Calculated properties

formula	symmetry	system	theory	result	experimental value
orthorhombic HfNbW2Mo2	Imm2	-	PET-MAD-S 1.6 (machine-learned potential)	lowest zone-center optical phonon frequency (negative if imaginary) 124.2 cm⁻¹	-
cubic Ce2NiZrO6	Fm-3m	-	SevenNet-0 (machine-learned potential)	lowest zone-center optical phonon frequency (negative if imaginary) -294.8 cm⁻¹	-
monoclinic Fe4PtNi5	P2/m	-	EAM (force field)	lowest zone-center optical phonon frequency (negative if imaginary) 62.66 cm⁻¹	-
MgZnO2	R-3m	+2% uniaxial strain along [1-100], other dimensions held	GGA-PBE	lowest zone-center optical phonon frequency (negative if imaginary) 159.9 cm⁻¹	-
tetragonal BaSrOTe	P4/mmm	-	GGA-PBE	lowest zone-center optical phonon frequency (negative if imaginary) -158.1 cm⁻¹	-
wurtzite MgSe	P63mc	-	GGA-PBEsol	lowest zone-center optical phonon frequency (negative if imaginary) 53.91 cm⁻¹; average ε∞ 4.725; directionally averaged long-wavelength refractive index 2.174; Δn (ne − no) 0.031	MgSe (rock salt, Fm-3m): refractive index 2.44 (at 589 nm); MgSe (rock-salt, Fm-3m): electronic permittivity 5.95
rhombohedral Bi2RuFeO6	R3	-	MACE-MPA-0 (machine-learned potential)	lowest zone-center optical phonon frequency (negative if imaginary) 75.35 cm⁻¹	-
monoclinic ordered Hf0.5Ti0.5O2	P21/c	-1% [100] uniaxial strain	GGA-PBEsol	lowest zone-center optical phonon frequency (negative if imaginary) -148.7 cm⁻¹	-